Simulation summary

hybrid DFT (HSE06) gives Bi2O5Ti in No. 107 a computed minimum direct energy gap of 3.64 eV.
r2SCAN+rVV10 predicts that BrH2Tb in No. 166 (remark: 4f levels left out) has a computed minimum direct energy gap of 2.27 eV.
hybrid DFT (HSE06) gives Br6PbRb2Zn in No. 12 a computed minimum direct energy gap of 3.81 eV.
PBE0 predicts that BiF6Sb in No. 1 has a computed minimum direct energy gap of 6.79 eV, a volumetric mass density of 5.44 g/cc and an E_hull (compound itself excluded from the hull) of 25 meV per atom.
hybrid DFT (HSE06) predicts that Cs2NiP2 in No. 63 has a computed minimum direct energy gap of 1.98 eV.
r2SCAN+rVV10 gives BaBe(OH)4 in P-1 a computed minimum direct energy gap of 5.40 eV.
hybrid DFT (HSE06) gives Ba2NbO6Tl in No. 38 a computed minimum direct energy gap of 3.38 eV, a volumetric mass density of 7.18 g/cc and an E_hull (compound itself excluded from the hull) of 52 meV per atom.
DFT (r2SCAN) predicts that AlF6Lu in No. 20 has a computed minimum direct energy gap of 7.92 eV.
r2SCAN+D4 predicts that Al2Br8Hg5 in No. 2 has a computed minimum direct energy gap of 1.74 eV.
hybrid DFT (HSE06) gives AsMgNa in No. 129 a computed minimum direct energy gap of 1.76 eV, a volumetric mass density of 2.95 g/cc and an E_hull (compound itself excluded from the hull) of -95 meV per atom.
r2SCAN+U predicts that CrGaO3 in No. 161 has a computed minimum direct energy gap of 2.94 eV.
hybrid DFT (HSE06) gives AuO6Sm3 in No. 2 (remark: 4f levels left out) a computed minimum direct energy gap of 3.58 eV.